First-principles data

Within PBEsol ΔSCF on r2SCAN+rVV10 geometries, a surface Pd atom (bonded to 9 Pd, and to Si of the adsorbate; level with the adsorbate-free surface's top heavy atom; one of 2 alike) beside reacted SiHCl3 (split into Cl3Si (on Pd) and H (on Pd)) on pristine palladium (111) substrate (coverage 0.95 per nm²) (remark: its lab check passed, but had no case like this; other products may be lower) is found to have a BE(Pd 3d5/2) relative to the Fermi edge with single-line experimental calibration of 335.34 eV and a Pd 3d5/2 relative binding energy (substrate line set to zero) of 0.26 eV.